First-principles data

| crystal | space group | system | method | remark | ⁹⁵Mo quadrupolar coupling constant C_Q [MHz] |
|---|---|---|---|---|---|
| bixbyite In2O3 | Ia-3 | Mo on In's site, charge +1, spin 1, on the In site with 6 O at a mean 2.19 Å, about C2 symmetry, nucleus: Mo with 6 O at 2.01 to 2.16 Å, part of the defect and with the most spin | r²SCAN on HSE06 geometries | not checked against measurements | 6.98 |
| tetragonal SrTiO3 | No. 140 | Ti-site Mo, charge 0, spin 1, about C4h symmetry, nucleus: Mo with 6 O at 1.96 to 2.02 Å, part of the defect and with the most spin | r²SCAN on HSE06 geometries | not checked against measurements; some of the distortion may be the host's own | 2.09 |